Calculated properties

With r2SCAN meta-GGA, we obtain for tetragonal MnNiBe intermetallic (I4mm) a magnetic moment of 0.00 μB/atom. Calculations on rhombohedral MnSiF6 (manganese fluorosilicate) (R-3) with r2SCAN meta-GGA yield a magnetic moment of 0.00 μB/atom.